{"compound": "germanium disulfide", "space_group": "I4₁, tetragonal", "method": "DFT-HSE06", "net magnetic moment μ [μB/atom]": 0.00}
{"compound": "PtGe3", "space_group": "C2/m", "method": "DFT-r2SCAN", "net magnetic moment μ [μB/atom]": 0.00}
{"compound": "PdSn", "space_group": "P6₃/mmc, hexagonal", "method": "DFT-r2SCAN", "net magnetic moment μ [μB/atom]": 0.00}
{"compound": "Mn₅O₈", "space_group": "R3̄, rhombohedral", "method": "DFT-HSE06", "net magnetic moment μ [μB/atom]": 0.23}
{"compound": "SrRh₂Ge₄", "space_group": "C2/m, monoclinic", "method": "DFT-r2SCAN", "net magnetic moment μ [μB/atom]": 0.00}
{"compound": "Fe₃B₄", "space_group": "Immm, orthorhombic", "method": "DFT-r2SCAN", "net magnetic moment μ [μB/atom]": 0.00}
{"compound": "zinc thiogallate", "space_group": "I4̄2d, tetragonal", "method": "DFT-r2SCAN", "net magnetic moment μ [μB/atom]": 0.00}
{"compound": "YbYI₅", "space_group": "P3̄, trigonal", "method": "r²SCAN+rVV10", "net magnetic moment μ [μB/atom]": 0.00}
{"compound": "Sr₂LaTaO₆", "space_group": "Pc, monoclinic", "method": "DFT-r2SCAN", "net magnetic moment μ [μB/atom]": 0.00}
{"compound": "FeAs", "space_group": "P63/mmc", "method": "DFT-r2SCAN", "net magnetic moment μ [μB/atom]": 0.00}
{"compound": "SrCaGe", "space_group": "Pnma, orthorhombic", "method": "DFT-r2SCAN", "net magnetic moment μ [μB/atom]": 0.00}
{"compound": "Mn5AgGe4", "space_group": "Pmm2", "method": "DFT-r2SCAN", "remark": "the magnetic order is undecided", "net magnetic moment μ [μB/atom]": 0.01}
{"compound": "CrTi₂O₇", "space_group": "P3̄, trigonal", "method": "r²SCAN+rVV10", "net magnetic moment μ [μB/atom]": 0.00}
{"compound": "AlHf2O3", "space_group": "Cmcm", "method": "DFT-r2SCAN", "net magnetic moment μ [μB/atom]": 0.00}
{"compound": "Ca3WInAs5", "space_group": "P-1", "method": "DFT-r2SCAN", "net magnetic moment μ [μB/atom]": 0.00}
{"compound": "Cu₄SnTe₄", "space_group": "P1̄, triclinic", "method": "r²SCAN+rVV10", "net magnetic moment μ [μB/atom]": 0.00}
{"compound": "K₂IF", "space_group": "P4/nmm, tetragonal", "method": "DFT-r2SCAN", "net magnetic moment μ [μB/atom]": 0.00}
{"compound": "Cr₂Se₂S", "space_group": "P2₁/m, monoclinic", "method": "r²SCAN+rVV10", "net magnetic moment μ [μB/atom]": 0.00}
{"compound": "Mn₂PtN", "space_group": "P6₃/mmc, hexagonal", "method": "DFT-r2SCAN", "net magnetic moment μ [μB/atom]": 0.00}
{"compound": "Si₄Se₉", "space_group": "P2₁, monoclinic", "method": "r²SCAN+rVV10", "net magnetic moment μ [μB/atom]": 0.00}
{"compound": "Mg₃VO₄", "space_group": "P4/mmm, tetragonal", "method": "r²SCAN+U", "net magnetic moment μ [μB/atom]": 0.00}
{"compound": "IrMo₃Te₅", "space_group": "P31m, trigonal", "method": "r²SCAN+rVV10", "remark": "the magnetic order is undecided", "net magnetic moment μ [μB/atom]": 0.00}
{"compound": "Cs2BaSnTe4", "space_group": "I-42m", "method": "r²SCAN+rVV10", "net magnetic moment μ [μB/atom]": 0.00}
{"compound": "SrCe₂Se₄", "space_group": "I4̄2d, tetragonal", "method": "DFT-r2SCAN", "remark": "the magnetic order is undecided", "net magnetic moment μ [μB/atom]": 0.00}
{"compound": "AgBi₂GaO₅", "space_group": "P2₁, monoclinic", "method": "r²SCAN+rVV10", "net magnetic moment μ [μB/atom]": 0.00}
{"compound": "Cr3BS6", "space_group": "R-3", "method": "r²SCAN+rVV10", "net magnetic moment μ [μB/atom]": 0.00}
{"compound": "TaCo3B2", "space_group": "P21/m", "method": "DFT-r2SCAN", "remark": "the magnetic order is undecided", "net magnetic moment μ [μB/atom]": 0.00}
{"compound": "RaRhCuH₆", "space_group": "P2₁/c, monoclinic", "method": "DFT-r2SCAN", "net magnetic moment μ [μB/atom]": 0.00}
{"compound": "BeMnAlBO₆", "space_group": "C2, monoclinic", "method": "DFT-HSE06", "net magnetic moment μ [μB/atom]": 0.00}
{"compound": "Fe2AlSb", "space_group": "P4mm", "method": "r²SCAN+rVV10", "remark": "the magnetic order is undecided", "net magnetic moment μ [μB/atom]": 0.00}
{"compound": "Hf₃O₄", "space_group": "P2/m, monoclinic", "method": "DFT-r2SCAN", "remark": "the magnetic order is undecided", "net magnetic moment μ [μB/atom]": 0.03}
{"compound": "CoGeNS₂", "space_group": "P2₁, monoclinic", "method": "r²SCAN+rVV10", "net magnetic moment μ [μB/atom]": 0.00}